Formula; Symmetry; Method; CIELAB lightness L*; a*; b* coordinate in CIELAB colour space; C*
Mg2RhIn; P4/mmm; r2SCAN; 86; 0.00; 9; 9
CaOs2P2; I4/mmm; r2SCAN; 70; -8; 1; 9
Sc4Te3Se; Cmmm; r2SCAN; 56; 10; 3; 10
Au3Ba2BiGa4; P-4m2; r2SCAN; 80; 1; 2; 2
BSi6V10; P-31m; r2SCAN; 77; 0.00; 3; 3
As2Hf6S; C2/m; r2SCAN; 76; 0.00; 2; 2
Fe4NbTi3; P4/mmm; r2SCAN; 76; 1; 1; 2
C5Hf5Ti; C2/m; r2SCAN; 75; 3; 5; 6
LaZnSnH; P4/nmm; r2SCAN; 78; 0.00; -3; 3
Cu2ScSr; P4/mmm; r2SCAN; 73; -2; 8; 8
BaPdSi3Sr; Fmmm; r2SCAN; 64; 6; -3; 7
Al5PdRhSr; Imm2; r2SCAN; 79; 3; 5; 6